HfO2 (P42/nmc), interstitial Ni / r2SCAN with HSE06 band edges (remark: a lower state may be missing; less sure for a partly filled d or f shell; a charge may not be stable; the host's gap may be too narrow) / (4+/3+) CTL above the VBM: 1.79 eV / (4+/3+) CTL below the CBM: 4.58 eV / (3+/2+) CTL above the VBM: 1.85 eV / (3+/2+) CTL below the CBM: 4.51 eV
Hf2Si (I4/mcm), r2SCAN structure / PBEsol + Boltzmann transport with a constant mean free path (remark: the same calculation in r2SCAN missed its lab check; so anisotropic that a polycrystal's value can lie far from the mean) / single-band carrier concentration at 295 K from the absolute value of the mean RH: 1.44 ×10²² cm⁻³ / Hall mobility at 295 K normalized to a 1 nm mean free path: 2.28 cm2/V·s
CH₂C(O)O/Cu(111) / rev-vdW-DF2 / net adsorbate charge (Bader partitioning of the electron density): -1.00 e / work function change upon adsorption at one adsorbate per 0.9 nm²: 0.10 eV / largest harmonic frequency of the adsorbed species: 3113 cm^-1
α-AlF3(01-12) at its fivefold site, reaction Al(acac)2* + F* + Sn(acac)2(g) → Al(acac)3* + SnF(acac)(g) at a top Al atom (originally bonded to 5 F), 1.92 nm² cell / ωB97M-V//r2SCAN+rVV10 (remark: not checked against measurements; a state may be metastable) / reaction energy of ligand uptake: 1.23 eV
the reaction CH3NH2* → CH2NH2* + H* on Ir(111) / RPBE//rev-vdW-DF2 (remark: not checked against measurements) / reaction energy with each species adsorbed separately: 0.03 eV
a-In–Ga–Zn–O with cation ratio In:Ga:Zn = 1:2:1, O atom (bonded to 1 In and 2 Ga; 2.83 Å from the defect) at an O vacancy holding one H (charge +1; as H on metal; the missing O was bonded to 1 In, 2 Ga and 1 Zn; nearest metals Ga at 1.8 Å, In at 2.0 Å, Ga at 2.5 Å, Zn at 2.6 Å and Ga at 3.7 Å) / LAK on r2SCAN geometries (remark: such values missed their lab check; a learned potential made the glass) / ¹⁷O quadrupole coupling C_Q (eQV_zz/h): 4.54 MHz
water-induced Si–O bond scission of SiF₃-OH in aqueous medium, 3 further explicit waters, in pure water, associative path / B3LYP-D4/C-PCM (remark: this method missed its lab check) / Gibbs free energy increase at 25 °C between the two points that define the ωB97M-V barrier: 11.5 kJ mol⁻¹
TiN (100), bare, reaction CF3C2H4SH → C3H4F3S* + H* (by C-H scission, with the H going to the surface's N), 1.16 nm² cell / r2SCAN+rVV10 / H–N separation at the saddle point for the bond that forms: 1.23 angstrom / dTS(C–H) of the bond cleaved in the reaction: 1.54 angstrom / lower limit of the transition-state imaginary frequency: 1001 cm^-1